K2CuC2O6 in Fdd2 by r2SCAN+D3(BJ) (remark: doubtful) -> hole mass (harmonic mean over directions) 5.864 m_e